{"compound": "orthorhombic AlIn3N3Sb", "space_group": "No. 25", "method": "DFT-PBEsol", "electronic DOS in a window of about ±0.2 eV centered on the Fermi energy [states/eV per atom]": 0.155, "Hill-averaged shear modulus GH [GPa]": 34.75, "Young's modulus E in the Hill approximation [GPa]": 93.46, "VRH Poisson's ratio": 0.345, "polycrystalline longitudinal sound velocity [km s⁻¹]": 4.849, "S-wave velocity of the polycrystalline material [km s⁻¹]": 2.359}